Computed values

Q: What does DFT-HSE06 give for the hydrogen-aluminum pair (H_i–Al_Zr) in m-zirconia (charge -1, spin 1/2, about C1 symmetry, nucleus: Zr with 7 O at 2.08 to 2.41 Å, with the most spin) (remark: this charge is never the stable one)?
A: The net spin on the atom (in its Voronoi cell) is 0.358 electrons, the net s spin on the atom (in its PAW sphere) is 0.029 electrons and the net d spin on the atom (in its PAW sphere) is 0.269 electrons.

Q: What does DFT-HSE06 give for silicon-site cadmium (Cd_Si) in zinc-blende Si0.5Ge0.5 (F-43m) (an ordered alloy, charge -1, spin 1/2, about Cs symmetry, nucleus: Si with 4 Ge at 2.39 to 2.41 Å, 6.2 Å from the atom with the most spin, mean of 2 alike) (remark: sensitive to the k-mesh)?
A: The net spin on the atom (in its Voronoi cell) is 0.027 electrons, the net s spin on the atom (in its PAW sphere) is 0.001 electrons, the net p spin on the atom (in its PAW sphere) is 0.011 electrons and the net d spin on the atom (in its PAW sphere) is 0.001 electrons.

Q: What does DFT-HSE06 give for interstitial Cr in diamond-cubic Ge (Fd-3m) (at the measured lattice, charge +1, spin 5/2, about Td symmetry, nucleus: Ge with 4 Ge at 2.45 Å, 6.19 Å from the atom with the most spin, mean of 12 alike)?
A: The net spin on the atom (in its Voronoi cell) is 0.003 electrons, the net s spin on the atom (in its PAW sphere) is 0.001 electrons and the net p spin on the atom (in its PAW sphere) is 0.001 electrons.

Q: What does DD-PBE0 on HSE06 geometries give for the yttrium-tantalum pair (Y_Hf–Ta_Hf) in baddeleyite-type hafnium oxide (charge +1, spin 1/2, about C1 symmetry, nucleus: Ta with 7 O at 1.90 to 2.20 Å, part of the defect, 3.71 Å from the atom with the most spin)?
A: The net spin on the atom (in its Voronoi cell) is -0.001 electrons.

Task: estimate the DFT-HSE06 result for Co on Al's site in wurtzite AlN (P63mc) (charge 0, spin 2, about Cs symmetry, nucleus: Co with 4 N at 1.93 to 1.96 Å, part of the defect and with the most spin).
Answer: net spin on the atom (in its Voronoi cell) 3.037 electrons, net s spin on the atom (in its PAW sphere) 0.003 electrons, net p spin on the atom (in its PAW sphere) 0.103 electrons and net d spin on the atom (in its PAW sphere) 2.875 electrons

Q: What does DD-PBE0 on HSE06 geometries give for the cobalt-indium pair (Co_i–In_Si) in silicon (charge 0, spin 1, about C3v symmetry, nucleus: Co with 9 Si at 2.46 to 2.80 Å and 1 In at 2.57 Å, part of the defect and with the most spin)?
A: The net spin on the atom (in its Voronoi cell) is 1.585 electrons.

Q: What does DFT-HSE06 give for the phosphorus-aluminum pair (P_Si–Al_Si) in tetragonal hafnium silicate (I4_1/amd) (charge -1, spin 1/2, about C1 symmetry, nucleus: P with 4 O at 1.60 to 1.69 Å, part of the defect and with the most spin) (remark: this charge is never the stable one)?
A: The net spin on the atom (in its Voronoi cell) is 0.480 electrons, the net s spin on the atom (in its PAW sphere) is 0.130 electrons, the net p spin on the atom (in its PAW sphere) is 0.164 electrons and the net d spin on the atom (in its PAW sphere) is 0.045 electrons.

Q: What does DFT-HSE06 give for the vacancy-nitrogen pair (V_Ga–N_P) in gallium phosphide (charge -1, spin 1, about C3v symmetry, nucleus: Ga with 4 P at 2.36 to 2.37 Å, 4.6 Å from the atom with the most spin, mean of 6 alike)?
A: The net spin on the atom (in its Voronoi cell) is -0.001 electrons, the net s spin on the atom (in its PAW sphere) is -0.001 electrons, the net p spin on the atom (in its PAW sphere) is -0.002 electrons and the net d spin on the atom (in its PAW sphere) is 0.001 electrons.

Q: What does DD-PBE0 on HSE06 geometries give for gallium-site chromium (Cr_Ga) in gallium arsenide (charge -1, spin 2, about Cs symmetry, nucleus: Cr with 4 As at 2.48 to 2.51 Å, part of the defect and with the most spin)?
A: The net spin on the atom (in its Voronoi cell) is 3.818 electrons.

Q: What does r²SCAN on HSE06 geometries give for Sr on Ga's site in β-Ga2O3 (C2/m) (charge 0, spin 1/2, on the Ga site with 6 O at a mean 2.00 Å, about C1 symmetry, nucleus: Ga with 6 O at 1.93 to 2.09 Å, 2.09 Å from the atom with the most spin) (remark: a lower, rearranged state exists)?
A: The net spin on the atom (in its Voronoi cell) is -0.003 electrons.

Task: estimate the r²SCAN on HSE06 geometries result for titanium-site molybdenum (Mo_Ti) in tetragonal strontium titanate (charge -1, spin 3/2, about C4h symmetry, nucleus: Ti with 6 O at 1.88 to 1.99 Å, 3.9 Å from the atom with the most spin, mean of 6 alike) (remark: some of the distortion may be the host's own).
Answer: net spin on the atom (in its Voronoi cell) 0.101 electrons

Task: estimate the r²SCAN on HSE06 geometries result for the hydrogen-beryllium pair (H_i–Be_C) in cubic carbon (Fd-3m) (charge 0, spin 1/2, about Cs symmetry, nucleus: C with 4 C at 1.53 to 1.56 Å, 2.41 Å from the atom with the most spin) (remark: probably depends on the cell's size).
Answer: net spin on the atom (in its Voronoi cell) 0.031 electrons